Formula & Symmetry & System & Functional & Remark & Result \\
\hline
Ag4SrBaS4 & C2/m & - & DFT (LDA) & - & formation energy -1.04 eV atom⁻¹ \\
Al2PSb & Pmc21 & +1% biaxial strain in the (001) plane & hybrid DFT (HSE06) & - & computed Eg (direct) 1.437 eV \\
GaIrS & Pmn21 & - & GAM & - & polycrystalline transverse sound velocity 2.566 km s⁻¹; Debye temperature (elastic) 326.0 K \\
AgCu3Ca8 & P422 & - & DFT-PBEsol & - & bulk modulus B 32 GPa \\
SnCuSr & P63/mmc & on the lattice of SrCuGe & PET-MAD-S 1.6 (machine-learned potential) & without LO-TO splitting & highest phonon wavenumber at q = 0 (without LO–TO splitting) 265 1/cm \\
InY3O6 & R3 & - & HSE06+BSE & - & refractive index at λ = 589 nm from the Bethe–Salpeter equation 2.038 \\
CuGeSb & P213 & - & optB88-vdW & doubtful & density of states within about 0.4 eV of the Fermi energy 0.445 states/eV per atom \\
Ba2LaNbO6 & C2/m & -1% uniaxial strain along [010] & r²SCAN+D3(BJ) & - & computed band gap 3.62 eV \\
Zn2HgSSe2 & Imm2 & - & DFT-PBEsol & without LO-TO splitting & highest phonon wavenumber at q = 0 (without LO–TO splitting) 274 1/cm \\
SrKSb & P4/nmm & - & rVV10 & - & bulk modulus B 16 GPa \\
Ni8Al3C & P422 & - & DFT-PBEsol & - & cell volume per atom 11.1 Å³/atom \\
Bi2Ti4Sb5As & Amm2 & -2.4% biaxial strain in the (010) plane & DFT-PBEsol & - & density of states within about 0.4 eV of the Fermi energy 0.437 states/eV per atom; elastic strain energy 16.01 meV/atom; average in-plane normal stress (+ tensile, − compressive) -5.210 GPa \\
Zr3WSi3Ge & Pm & - & HISS & - & density of states within about 0.2 eV of the Fermi energy 0.369 states/eV per atom \\
CdMgBe2Se4 & I-4 & - & HISS & - & cell volume per atom 21.5 Å³/atom \\
Ga2Te5 & I4/m & - & DFT (r2SCAN) & - & lowest optical phonon frequency at Γ (imaginary shown as negative) 65.80 1/cm; mean phonon thermal conductivity κph at a temperature of 300 K 2.662 W/m·K; in-plane (⊥ c) lattice thermal conductivity at 300 K 2.080 W/m·K; c-axis lattice thermal conductivity at 300 K 3.826 W/m·K; isotopically pure lattice thermal conductivity κ_pure at 300 K, averaged over x, y and z 2.705 W/m·K \\
LiCsS & R-3m & - & DFT (r2SCAN) & doubtful & directionally averaged hole effective mass (harmonic mean) 2.310 m₀ \\